With HSE, we obtain for monoclinic Sn3Pb3S2Te4 (#6) (under uniaxial strain of -1% in the [100] direction) a computed E_gap of 0.33 eV.